First-principles data

* Se3W in P4/ncc, No. 130: GGA-PBEsol electron band mass 0.32 m_0
* O6Pb2TiZr in Pmm2, No. 25: GGA-PBE (remark: doubtful) electron band mass 1.05 m_0
* O5Ta2 in Pmmn, No. 59: PW91 electron band mass 0.41 m_0
* CsH4LiO5S in Cm, No. 8, +1.5% (001) biaxial strain: r2SCAN+rVV10 electron band mass 1.05 m_0